Within r2SCAN+rVV10, Li3GeSb3Te7 in No. 146 is found to have a largest principal effective mass of holes of 0.48 mₑ, a splitting between the top two valence bands at the VBM of 0.74 eV, a minimum energy separation to the next conduction band for states near the CBM of 0.11 eV, a minimum energy spacing between the highest and second-highest valence bands near the band edge of 0.23 eV and an n-type N_v*K* of 24.3. Within HSE06, NaAlSe2 in No. 43 is found to have a calculated E_g of 3.63 eV. Within r2SCAN+rVV10, Li3NbO4 in No. 12 is found to have a calculated minimum direct energy gap of 4.86 eV. Within r2SCAN, Nb4Mo2ZnSn in Pmmm is found to have a magnetic moment per atom of 0.00 μB per atom. Within PBEsol with the coupling to phonons, Y2C2S in No. 12 is found to have an electronic heat capacity coefficient γ_el of 4.52 mJ/(mol K²). Within r2SCAN+D4, NbAs7O13 in No. 160 is found to have a decomposition energy (negative if stable) of 53 meV/atom. Within a learned potential, quasi-harmonic to first order, on a structure that the potential relaxed and DFT didn't, Mg4Ir7Sb6 in Im-3m is found to have a MLIP-predicted CLTE at T = 300 K, averaged over the three axes of 9.5 ppm/K, a linear thermal expansivity α averaged over 300–1000 K with a machine-learned force field of 9.8 ppm/K, a Grüneisen γ (300 K, ML potential) of 2.02, a MLIP-predicted isochoric thermal pressure coefficient at 300 K of 4.42 MPa/K, an a-axis CTE at 300 K (MLIP) of 9.5 ppm/K and a linear thermal expansion coefficient along the b axis at 300 K from a machine-learned potential of 9.5 ppm/K. Within r2SCAN+rVV10, averaged at 300 K, CrSeS in No. 12 is found to have an avg. m_h* of 0.57 mₑ. KAgRe2O8 in I-4 was studied in r2SCAN+rVV10, where its magnetic moment per atom equals 0.00 μB per atom. Within QSGW, CaMg2Bi2 in No. 164 is found to have a calculated E_g of 1.62 eV. RaSr in No. 221 was studied in r2SCAN, where its spin polarization of the current (negative for minority spin) equals 0.0 %. CsYZnSe3 in Cmcm (element: Cs) was studied in a learned potential, harmonic, on a structure that the potential relaxed and DFT didn't, where its lowest zone-center optical phonon frequency (MLIP, imaginary shown as negative) equals 39 cm-1, its ML-potential frequency of the top Gamma-point phonon excluding the LO shift equals 245 cm-1, its minimum phonon frequency over cell-doubling q-points with a machine-learned interatomic potential (negative values denote imaginary frequencies) equals 22 cm-1, its largest imaginary phonon frequency from a machine-learning potential (given as negative, 0 if none) equals 0 cm-1, its maximum phonon frequency (machine-learning potential) equals 256 cm-1 and its average phonon frequency from a machine-learning interatomic potential equals 128 cm-1. LiAgZnS2 in P2/m was studied in r2SCAN+rVV10, where its calculated density equals 4.67 g/cm^3, its decomposition energy (negative if stable) equals 97 meV/atom and its cohesive energy E_c equals 3.30 eV/atom. YMg2SbO6 in R3 was studied in G0W0 from r2SCAN (with r2SCAN's spin-orbit coupling added), where its calculated minimum direct band gap (G0W0+SOC) equals 6.38 eV and its calculated direct QP gap minus fundamental QP gap (G_0W_0, SOC included) equals 0.21 eV. ThAsSe in P4/nmm was studied in r2SCAN, where its fraction of incident solar radiation absorbed by a flat surface equals 53 %, its light transmittance τ_v of a layer of thickness 200 nm under daylight illumination equals 2 %, its reflectivity at 633 nm equals 27 %, its localised surface plasmon Q factor (−ε_1/ε_2) for 633 nm light equals 0.00 and its reflectance contrast between polarisations at 633 nm equals 10 points. Within r2SCAN, BaTiSi3O9 in No. 188 is found to have a modulus of elasticity in shear of 62 GPa and an elastic modulus (E) of 158 GPa. YRhGe2 in Immm was studied in r2SCAN, where its mean atomic volume equals 18.8 Å3/atom. InO(OH) in No. 31 was studied in r2SCAN+rVV10, where its calculated density equals 6.18 g/cm^3, its decomposition energy (negative if stable) equals -10 meV/atom and its cohesive energy E_c equals 4.30 eV/atom. Experiment gives it a density of 6.25 g/cm³ (X-ray density). Within r2SCAN+rVV10, AgZnGaTe3 in No. 20 is found to have a magnetic moment per atom of 0.00 μB per atom. CaNbOCl5 in No. 1 was studied in r2SCAN+rVV10, where its calculated density equals 2.83 g/cm^3, its decomposition energy (negative if stable) equals 78 meV/atom and its cohesive energy E_c equals 4.51 eV/atom. Within r2SCAN, RhIrB2 in No. 187 is found to have a resistivity ρ at 300 K of 7.2 μΩ-cm. RbNbO3 in No. 160 was studied in PBEsol, where its enthalpy of formation equals -2.53 eV/atom. Within r2SCAN+rVV10, Nb2CS2 in No. 166 is found to have a calculated density of 5.47 g/cm^3, a decomposition energy (negative if stable) of 66 meV/atom, a cohesive energy E_c of 6.50 eV/atom and a DOS at E_F of 0.16 per eV per atom. Within HSE06+D3, MoSeS in No. 160 is found to have a calculated minimum direct energy gap of 2.22 eV, a calculated density of 6.49 g/cm^3 and a decomposition energy (negative if stable) of 6 meV/atom. Ba3SnO in P63/m was studied in PBEsol, where its full-QHA α_V/3 at 300 K (PBEsol) equals 15.9 ppm/K and its degree of compensation of positive thermal expansion by NTE modes at T = 300 K, calculated with PBEsol equals 6 %. NaICl4 in No. 140 was studied in r2SCAN, of the electrons alone, at long wavelengths, where its real part of the refractive index equals 1.979 and its birefringence δ equals 0.300. ScTaSe2S2 in No. 12 was studied in vdW-DF3-opt2, where its calculated density equals 5.61 g/cm^3, its decomposition energy (negative if stable) equals 79 meV/atom and its DOS at E_F equals 0.20 per eV per atom. Within r2SCAN+rVV10, ordered Hf0.75Zr2.25O in No. 155 is found to have an enthalpy of formation of -1.54 eV/atom. Within HSE06, ordered BCl1.5I1.5 in No. 174 is found to have a calculated E_g of 3.55 eV. Within r2SCAN+rVV10, Ta3WBC3 in No. 63 (wavelength: 633, thickness: 10) is found to have a fraction of incident solar radiation absorbed by a flat surface of 40 %, a visible light transmittance of a 10 nm thick film of 37 % and a width of the hyperbolic energy window of 0.13 eV. Within r2SCAN, VCuBe4 in No. 164 is found to have a magnetic moment per atom of 0.11 μB per atom. NaAuS2 in No. 127 was studied in r2SCAN, where its enthalpy of formation equals -0.57 eV/atom.